First-principles data

When the post-reaction complex of the ligand exchange BCl3 + AlH(CH3)2 → BHCl2 + Al(CH3)2Cl in the gas phase (singlet spin state) is calculated with PW6B95-D3(BJ)//ωB97X-D3(BJ) (remark: not checked against measurements), the enthalpy at 298 K with respect to the infinitely separated reactants is -150.3 kJ mol⁻¹.

When an O atom (bonded to 1 In, 1 Ga and 2 Zn; 3.69 Å from the defect) at interstitial H (charge -1; as H on metal; nearest metals In at 1.8 Å, Ga at 2.2 Å, Ga at 2.7 Å, Zn at 3.1 Å and In at 3.1 Å) in amorphous InGaZnO_x (In/Ga/Zn molar ratio 1/2/1) is calculated with r2SCAN (remark: such values missed their lab check; a learned potential made the glass; usually not the lowest form at this charge), the electric quadrupole coupling constant C_Q of the O-17 nucleus is -1.82 MHz and the electric-field-gradient (EFG) asymmetry η is 0.26.

When the molecular O2 interstitial defect in amorphous InZnO (In/Zn = 5/1) (relative to O2 in the gas phase, Fermi level at the CBM, averaged over positions next to voids) is calculated with DD-PBE0 (remark: a learned potential made the glass; not checked against measurements, and a related check on crystals missed; without dispersion), the E_f (q = 0) is 1.09 eV, the E_f (q = -1) is 0.40 eV and the E_f (q = -2) is 0.24 eV.

We ran HSE06 on interstitial H at the interfaces of SiO2 with both polar surfaces of 4H-SiC (2.0 Å into the amorphous SiO2 from interface 2, the C face, (000-1), of 4H-SiC against SiO2, bonded to 1 O at charge +1, bonded to 1 C at charge -1) (remark: one site in one model) and found that its total spin magnetic moment (q = +1) is 0.00 μ_B, its length of the shortest bond formed by the H atom, with O, charge state +1 is 1.017 Å and its intrinsic atomic orbital charge, H atom, q = +1 is 0.39 e.

We ran r2SCAN on a Zn atom (bonded to 4 O; 2.96 Å from the defect) at interstitial H (charge -1; as H on metal; nearest metals In at 1.8 Å, Zn at 2.3 Å, Zn at 2.7 Å, Zn at 2.9 Å and Zn at 3.0 Å) in amorphous oxide of In and Zn in the atomic ratio 1:1 (remark: such values missed their lab check; a learned potential made the glass; usually not the lowest form at this charge; includes a lasting rearrangement of the glass) and found that its C_Q (e²qQ/h) of ⁶⁷Zn is 23.9 MHz and its electric-field-gradient (EFG) asymmetry η is 0.60.

When SH⁺ formation by elimination of neutral V(SH)2 from gas-phase V(SH)3⁺ is calculated with ωB97M-V//ωB97X-D3(BJ) (remark: not checked against measurements; unsure, as CCSD(T) disagrees), the energy of dissociation at 0 K is 4.68 eV.

We ran RPBE on Co lattice diffusion in bcc Nb (remark: the same calculation in r2SCAN missed its lab check) and found that its migration barrier of the Co interstitial or interstitialcy is 0.05 eV.

We ran rev-vdW-DF2 on Ti(NH3)I4 on the mixed nitrogen/titanium-terminated TiN (100) surface and found that its net charge of the adsorbed species by Bader analysis is -0.72 e, its adsorption-induced work function shift Δφ for a surface area of 1.07 nm² per adsorbate is 0.47 eV and its top harmonic vibrational frequency of the adsorbed species is 3458 cm⁻¹.